Simulation summary

DFT (PBE) run on olivine LiMnAsO4, uniaxial [001] strain of +0.5% (remark: not the ground state) finished: lattice parameter a = 10.81 Å, b-axis length = 6.216 Å, c lattice constant = 4.999 Å, D_calc = 3.969 g/cm3, mean nearest-neighbour distance = 1.845 Å, min. As–1NN distance = 1.701 Å
DFT (PBEsol) run on LiAgCl2 (R3m) finished: ε(0) = 5.5